- tetragonal ordered Al0.5In0.5Sb [P-4m2]: r2SCAN meta-GGA mixing energy relative to InSb and AlSb in the F-43m structure 8.630 meV per atom
- cubic ordered Al0.25In0.75Sb [P-43m]: MS2 mixing energy relative to InSb and AlSb in the F-43m structure 6.315 meV per atom